First-principles data

1. Ba4SiGe3 [Cm]: DFT-r2SCAN average of the 15 shortest interatomic distances from the Ba site 3.865 Å